crystal; space group; system; functional; remark; result
NbFeIrAl; F-43m; (110) surface, 8.6 Å film; r²SCAN; -; work function φ 4.68 eV
trigonal AuCoSn2; No. 164; -; r²SCAN; -; "unit-cell parameter a 4.088 Å; unit-cell edge length c 5.325 Å"
tetragonal Ag3Au2; No. 139; Ni_Ag (next to 4 Ag and 8 Au), substitution level 1/15; vdW-DF-cx; -; D(E) averaged from about 0.4 eV below to about 0.4 eV above E_F 0.338 states/eV per atom
Ca2NbN3; Cmc21; -; DD-r2SCANH; -; "theoretical widest DOS gap near the Fermi level E_F 4.427 eV; theoretical electronic gap between occupied and empty levels 4.427 eV"
h-N3W2; -; C_N (3-fold site), substitution level 1/24; optB88-vdW; doubtful: it includes the strain energy of another functional's geometry; substitution energy E_sub 2.44 eV
Pt2PdNi3; P3m1; (11-20) surface, 6.7 Å film; GGA-PBEsol; -; work function φ 4.89 eV
monoclinic Al5As6In; No. 5; (100) surface, slab thickness = 6.1 Å; r²SCAN; -; E_surf 0.88 J/m^2
Hf3Ti2Se10; -; In substituting for Hf (site 2 of 2) in a sheet, 1 in 6; WC; -; work function φ 5.67 eV
trigonal Cl6InNiRb; No. 149; (11-20) surface, slab thickness = 9.5 Å; HSE; -; "mean nearest-neighbour distance 2.471 Å; z_max − z_min of the slab's atomic positions 9.492 Å; minimum distance between any two atoms 2.224 Å"
KTlSe3; Cmc21; (110) surface, 12.0 Å film; WC; -; E_vac − E_CBM 3.73 eV
tetragonal As2Ga5PSb2; No. 119; (100) surface, slab thickness = 4.1 Å; HSE; -; E_surf 0.47 J/m^2
trigonal CaPb2Te3; No. 164; V_Ca^0, cell size N_atoms = 24; HSE; -; theoretical widest DOS gap near the Fermi level E_F 1.486 eV
orthorhombic CaO3Sn2; No. 62; N_O (site 2 of 2), N doping level: 8.33%; rSCAN; -; "theoretical widest DOS gap near the Fermi level E_F 1.133 eV; theoretical electronic gap between occupied and empty levels 0.366 eV"
trigonal Cd3HgS2Te2; No. 156; -; AM05; doubtful: it includes the strain energy of another functional's geometry; E_form -0.37 eV per atom
tetragonal La2MgY; No. 119; (100) surface, slab thickness = 9.9 Å; r²SCAN; -; z_max − z_min of the slab's atomic positions 7.611 Å
orthorhombic Al5CaNiPd; No. 44; (100) surface, slab thickness = 9.8 Å; MGGAC; -; work function φ 4.20 eV
A15 V3Sn; Pm-3n; -; r2SCAN+D3(BJ)-ATM; -; D(E) averaged from about 0.4 eV below to about 0.4 eV above E_F 1.266 states/eV per atom
CrVO4-type AlO4P; -; V_Al^0, cell size N_atoms = 48; GGA-PBEsol; doubtful: the moment doesn't fit the electron count, so bands are partly filled on this k-mesh; "total spin magnetic moment of the cell 2.443 Bohr magnetons; maximum local spin moment 0.422 Bohr magnetons"
tetragonal IrNiTaZn; No. 119; (100) surface, slab thickness = 3.9 Å; MVS; -; work function φ 4.26 eV
triclinic C2Ge3Si11; No. 1; -; MS-PBEl; -; D(E) averaged from about 0.4 eV below to about 0.4 eV above E_F 0.078 states/eV per atom
tetragonal CdPb4S5; No. 87; -; PET-OMat-S (machine-learned potential); -; bulk modulus 54 GPa
orthorhombic CuPd2Zr; No. 59; (001) surface, slab thickness = 9.7 Å; HSE; doubtful: it includes the strain energy of another functional's geometry; E_surf 1.90 J/m^2
trigonal CoCu; No. 156; Fe_Co (site 5 of 7), Fe doping level: 14.3%; v2-sregTM; -; "D(E) averaged from about 0.4 eV below to about 0.4 eV above E_F 0.631 states/eV per atom; spin polarization around the Fermi energy -48.11 %; total spin magnetic moment of the cell 12.63 Bohr magnetons; maximum local spin moment 2.473 Bohr magnetons"
rhombohedral BiSbSeTe2; No. 166; atomically thin sheet, 1-layer; HISS+SOC; doubtful; E_vac − E_CBM 4.88 eV
M-type LuO4Ta; No. 15; Zn_Ta, substitution level 1/4; GGA-PBEsol; -; substitution energy E_sub 11.10 eV
La3MnAlS7; P63; Lu substituting for La, 1 in 6; HSEsol; not the ground state; "theoretical widest DOS gap near the Fermi level E_F 2.591 eV; theoretical electronic gap between occupied and empty levels 2.591 eV; total spin magnetic moment of the cell 10 Bohr magnetons; maximum local spin moment 4.477 Bohr magnetons"
orthorhombic Hf2IrO8Ti; No. 35; -; r²SCAN; -; atomic volume 11.6 A^3/atom
triclinic InN2Sc; No. 1; Ti_Sc (site 3 of 3), substitution level 1/6; DFT-LDA; doubtful: it includes the strain energy of another functional's geometry; substitution energy E_sub 1.01 eV
monoclinic AgAuCuIn3; No. 12; -; r²SCAN; -; D(E) averaged from about 0.4 eV below to about 0.4 eV above E_F 0.314 states/eV per atom
orthorhombic Au2KRbS2; No. 38; -; PBEsol+D3; -; E_form -0.71 eV per atom
hexagonal CuGe2Mg3Y3; No. 189; -; PET-MAD-S 1.6 (machine-learned potential); -; "VRH shear modulus G 50.15 GPa; polycrystalline Young's modulus (Hill) 119.8 GPa; elastic constant C11 123.8 GPa; elastic constant C12 22.75 GPa; elastic constant C13 46.05 GPa; elastic constant C33 110.3 GPa"
B1 SSr; -; (110) surface, slab thickness = 8.4 Å; r²SCAN; -; E_surf 0.90 J/m^2